Simulation summary

K2SrP2O7 (P21/c); DFT-r2SCAN; conduction-band effective mass 0.52 mₑ
OsC4O4Cl2 (P42/mnm); r²SCAN+rVV10; conduction-band effective mass 5.70 mₑ
KHCl2 (I4/mcm); r²SCAN+rVV10; conduction-band effective mass 0.43 mₑ
Cl6HKPd (No. 2); r²SCAN+rVV10; conduction-band effective mass 3.70 mₑ
Al4BaNa2O16Si4 (No. 45); DFT-r2SCAN; conduction-band effective mass 0.49 mₑ
Ca3(PO4)2 (R-3m); DFT-r2SCAN; conduction-band effective mass 1.70 mₑ
Ba3SSe2 (No. 164); r²SCAN+rVV10; conduction-band effective mass 0.43 mₑ
Cl5K2Ni (No. 107); r²SCAN+U+rVV10; conduction-band effective mass 2.70 mₑ
C14H18BrNOS (No. 4); r²SCAN+rVV10; conduction-band effective mass 2.60 mₑ
Cl7SeTi3 (No. 143); r²SCAN+U+rVV10; conduction-band effective mass 16.00 mₑ
CdCl6Cs2Sn (No. 225); r²SCAN+rVV10; conduction-band effective mass 0.33 mₑ
MoO6U (No. 14); DFT-r2SCAN; conduction-band effective mass 30.00 mₑ